DFT results

Calculations on Hf3Te2(001) deposited on HfS2(0001) with r2SCAN+rVV10 yield a smallest cross-interface atomic separation of 3.45 Å and an interface dipole Δ of -1.09 eV.